r2SCAN+rVV10 run on methylated amorphous SiO2 (a model of SiOCH), with 2.8 Si-CH3 and 1.4 OH per nm², reaction O-H* + SiMe3(OMe) → O-SiMe3* + MeOH (SiMe3(OMe) = methoxytrimethylsilane), 1.45 nm² cell (remark: this method missed its lab check on barriers; one patch of a glass that a learned potential made; the slab may have a lower form) finished: activation barrier (from the adsorbed state) = 1.42 eV, transition-state energy (relative to the separated reactants) = 0.53 eV
HSE06-D3(BJ)//r2SCAN+rVV10 run on Si(001)-(2×1) with SB steps having rebonded edges and Cl passivation away from the reaction site, reaction Br* + H* → HBr(g) (recombinative desorption) at two neighbouring rebonded atoms at a step's foot (Si-Br and Si-H), periodic surface cell, 4.73 nm² (remark: r2SCAN+rVV10 missed its lab check on barriers; the saddle may be that of another motion) finished: activation barrier = 2.86 eV, reverse barrier (from the adsorbed products) = 0.05 eV, overall barrier (largest rise from any state to a later one, desorption included) = 3.25 eV